Calculated properties

Within HSE06 hybrid DFT, zinc-blende MnO is found to have a largest atomic magnetic moment of 4.00 Bohr magnetons, a magnetization of 0.00 T and an energy change from FM to the most stable non-FM ordering of -205 meV per magnetic atom. Measurements on MnO (phase not stated) find an ordered moment of 4.58 μB (for Mn, type-II antiferromagnetic phase).
MnPdTe (F-43m) was studied in DFT (PBE), where its magnetization M equals 0.00 μ_B/atom.
FeZrF6 (Immm, No. 71) was studied in r2SCAN+U, where its mass density equals 3.20 g cm⁻³ and its E_compound − E_competing phases equals 22 meV per atom.
BaUO3 (Pnma) was studied in r2SCAN meta-GGA, where its magnetization M equals 0.40 μ_B/atom.
Within r2SCAN+D4, ScCl3 (P63/m, No. 176) is found to have a ΔE_f of -2.40 eV/atom. Experimentally, ScCl3 (R-3) has a formation enthalpy of -2.334 eV/atom.
Within r2SCAN meta-GGA, CuB3As2S2 (Pmn21, No. 31) is found to have an atomic volume of 14.0 A^3/atom.
Within r2SCAN meta-GGA, Ti2N2ICl (P21/m, No. 11) is found to have a mass density of 3.95 g cm⁻³, an E_compound − E_competing phases of 12 meV per atom, a cohesion energy of 5.15 eV/atom and a total DOS at the Fermi energy of 0.02 per eV per atom.
Within r2SCAN meta-GGA, Li2BeZnSb2 (I-42d) is found to have a bulk modulus of 54 GPa.
Within r2SCAN meta-GGA, Ni6Ge2As (P-62m, No. 189) is found to have a bulk modulus of 175 GPa.
Within r2SCAN+U, NiMn2TeO6 (P21/c, No. 14) is found to have a magnetization M of 0.00 μ_B/atom.
Within r2SCAN+U, CrGeSbO6 (P42nm, No. 102) is found to have a calculated E_g (direct) of 2.62 eV.
BaCo2O4 (C2/m) was studied in r2SCAN+U, where its magnetization M equals 0.00 μ_B/atom.
RbFeO2 (P212121, No. 19) (transition: Néel) was studied in r2SCAN+U fit to orders, where its Curie-Weiss temperature from energy mapping equals -1387 K, its magnon band width W_mag (fit to spin configurations) equals 135 meV and its magnon velocity from energy mapping equals 41.8 km/s.
(H3O)2LiAl3F12 (R-3m, No. 166) was studied in r2SCAN+rVV10, where its calculated E_g (direct) equals 8.35 eV.
Zr4V8N7 (Cmm2, No. 35) was studied in DFT (PBE), where its magnetization M equals 0.00 μ_B/atom.
Within r2SCAN+rVV10, AgMnCrO5 (C2/c, No. 15) is found to have a magnetization M of 0.50 μ_B/atom.
Fe4Mo2O13 (R-3, No. 148) was studied in r2SCAN meta-GGA (remark: the magnetic order is undecided), where its largest atomic magnetic moment equals 3.68 Bohr magnetons, its magnetization equals 0.09 T, its magnitude of the spin polarisation P at the Fermi energy equals 100 % and its energy change from FM to the most stable non-FM ordering equals -130 meV per magnetic atom.
CeIrB (P212121, No. 19) was studied in r2SCAN meta-GGA, where its atomic volume equals 16.7 A^3/atom.
Within r2SCAN meta-GGA, Cs2Cr3S4 (Cm, No. 8) is found to have a largest atomic magnetic moment of 3.19 Bohr magnetons, a magnetization of 0.00 T and an energy change from FM to the most stable non-FM ordering of -175 meV per magnetic atom.
Within DFT (PBE), Sc4Hf3O12 (P-1) is found to have a ΔE_f of -3.49 eV/atom.
KSb2O3Br (R3m) was studied in HSE06 hybrid DFT, where its calculated E_g (direct) equals 4.49 eV.
Within r2SCAN+D4, Pt5C2O2Cl10 (P1, No. 1) is found to have a mass density of 5.22 g cm⁻³.
Ca5Ni2B4N6 (C2, No. 5) was studied in DFT (PBE), where its ΔE_f equals -0.98 eV/atom.
TlTaO4 (Pnc2, No. 30) was studied in HSE06 hybrid DFT, where its atomic volume equals 12.7 A^3/atom.